Calculated properties

r²SCAN predicts that SrLaMnTaO6 (Pc) has a net magnetic moment μ of 0.00 μB/atom.